Computed values

With r2SCAN+rVV10, we obtain for monoclinic Hf<sub>0.5</sub>Zr<sub>0.5</sub>O<sub>2</sub> (P21/c) alloyed with Ti at 12.5% of the metal sites (ε<sub>xx</sub> = ε<sub>yy</sub> = -2% referred to the polar phase's (111) plane, this phase's own lowest-energy orientation, one SQS realization, Hf<sub>14</sub>Zr<sub>14</sub>Ti<sub>4</sub>O<sub>64</sub>) (remark: the monoclinic phase is strongly distorted) a mean Born effective charge on Ti atoms of 5.34 e, a mean Born effective charge on Hf atoms of 5.25 e, a mean Born effective charge on Zr atoms of 5.34 e and a mean Born effective charge on O atoms of -2.65 e.